Within DFT-PBE, ZrTaTi6Si8 (Pmm2) (at 4 GPa) is found to have a N(E) within ~0.4 eV of EF of 0.576 states/eV per atom. TaSnPt2Te8 (P2/m) (+1.5% biaxial strain in the (001) plane) was studied in r²SCAN+D3(BJ), where its N(E) within ~0.4 eV of EF equals 0.494 states/eV per atom, its elastic strain energy equals 2.324 meV atom⁻¹ and its average in-plane stress (σxx + σyy)/2 (tensile > 0) equals 0.948 GPa. Within DFT (LDA), hexagonal W₃TaS₈ (P6̄m2, #187) is found to have a calculated energy gap of 0.0 eV. monoclinic SnSi₁₁ (Cm, #8) was studied in GFN1-xTB (tight binding), where its hole effective mass mh* harmonically averaged over directions equals 0.255 mₑ. Within DFT-r2SCAN, tetragonal FeCo₂NiGe₈ (P4/mmm, #123) (at 4 GPa) (remark: doubtful) is found to have a N(E) within ~0.4 eV of EF of 0.453 states/eV per atom. monoclinic Bi₄NO₄Br (C2/m, #12) (-3% uniaxial strain along [010]) was studied in DFT-PBEsol, where its longest O–neighbour distance in the first coordination sphere equals 2.464 angstrom and its average transverse strain equals 0.964 %. Within rigid-ion Morse (force field), Ba2ZrSnO6 (P4/mmm) is found to have a C44 of 89.47 GPa, an isotropic Poisson ratio (VRH) of 0.252, a polycrystalline P-wave velocity of 6.691 km s⁻¹, a speed of sound (shear waves, polycrystal) of 3.851 km s⁻¹ and a Debye temperature from elastic constants of 523.0 K. Within DFT-PBE, SrCo2O3 (Cmmm) (spins alternating (001) planes) is found to have a N(E) within ~0.4 eV of EF of 0.809 states/eV per atom and an energy difference ΔE relative to the calculation started from ferromagnetic (FM) order of 8.62 meV per Co atom.